When the reaction O-SiMe2(NMe2)* + O3 → O-SiMe2(NMeCH2-OOOH)* (oxidant's insertion; following O-H* + SiMe2(NMe2)2 → O-SiMe2(NMe2)* + HNMe2; the grafted Si is bonded to one O of the surface) on hydroxylated α-cristobalite SiO2(101) with 4.9 single silanols per nm² (cell cross-section 1.63 nm² parallel to the surface) is calculated with RPBE//r2SCAN+rVV10 (remark: not checked against measurements; a lower path may exist; one determinant describes ozone poorly), the transition-state energy (relative to the separated reactants) is -0.06 eV and the reverse barrier is 1.40 eV.
We ran r2SCAN with semicore states on an O atom (bonded to 3 In and 1 Zn at 1.98 to 2.34 Å) in amorphous In-Zn oxide (In:Zn = 1:1) (defect-free, quenched sample 4) (remark: such values missed their lab check; a learned potential made the glass) and found that its quadrupole coupling C_Q of ¹⁷O is 2.78 MHz.
When an O atom (bonded to C, and to Ir of the surface) of intact adsorbed hexafluoroacetylacetone (enol) on Ir(111)-(2×2)-O (θ = 1/4, fcc sites) (θ = 0.98 nm⁻²) is calculated with RPBE ΔSCF on r2SCAN+rVV10 geometries (remark: not checked against measurements; a bond of the surface opens), the core-level O 1s binding-energy shift (relative to O bonded to C in gaseous Hhfac, after adding the adsorbate-free surface's work function) is -1.96 eV.
When the gas-phase ion-pair process e⁻ + CHF2CH2 → CHF2⁺ + CH2⁻ + e⁻ (parent molecule: 2,2-difluoroethyl radical) is calculated with r2SCAN-D4//ωB97X-D3(BJ) (remark: not checked against measurements), the thermochemical threshold energy at 0 K is 12.45 eV.
When a Si atom (bonded to 2 O at 1.65 to 1.67 Å, 1 N at 1.77 Å and 1 Si at 2.32 Å; 1.5 Å from the defect's centre; 2.4 Å into the amorphous SiO2 from the interface at the Si face (0001) of 4H-SiC) at an O vacancy (charge 0; 3.0 Å into the amorphous SiO2 from the interface at the Si face (0001) of 4H-SiC) in a stack of nitrided SiO2 on the polar faces of 4H-SiC is calculated with HSE06 ΔSCF (remark: atoms' shifts narrowly missed their lab check; one small model of the interface; the frozen core made Si's shifts 12% too large in test molecules; includes this model's interface dipole), the core-level Si 2p binding-energy shift (relative to the mean line inside the 4H-SiC without the defect) is 1.24 eV.
We ran PBE0-D3(BJ)//ωB97X-D3(BJ) on the gas-phase protolysis Si(CH3)4 + HCOOH → Si(CH3)3(OCHO) + CH4 and found that its reaction enthalpy at 298 K is -101.8 kJ/mol.
When Nb segregated to the coincidence interface between Mo(110) and TiN(001) (on the most strongly compressed Mo site, 0.84 nm²/solute, 12:10 matched surface cells, rotated 26.2°, TiN strained by -1.9%/-4.1%) is calculated with r²SCAN (remark: not checked against measurements; an idealized interface, with no sites tried inside the TiN), the segregation energy from a substitutional site in bulk Mo (negative if bound) is 0.21 eV.
We ran harmonic transition-state theory on optB88-vdW//rev-vdW-DF2 on cyclo[CCHCH(O)CHCHCH]_ads → cyclo[CCCH(O)CHCHCH]_ads + H_ads at the ruthenium (10-15) surface (remark: the same calculation in rev-vdW-DF2 missed its lab check on barriers) and found that its log10 of the forward rate constant in s⁻¹ (200 °C) is 10.6, its log10 of the forward rate constant in s⁻¹ (300 °C) is 11.1, its log10 of the forward rate constant in s⁻¹ (400 °C) is 11.4 and its log10 of the backward rate constant in s⁻¹ (300 °C, per site at unit coverages) is 6.6.